* Cs2CaMgSb2 [P-4m2], constrained to the Cs2CaMgBi2 lattice: r2SCAN0 calculated E_gap 2.50 eV
* BaLa2Hg3 [P4/mmm]: DFT-LDA V/N 29.2 Å3/atom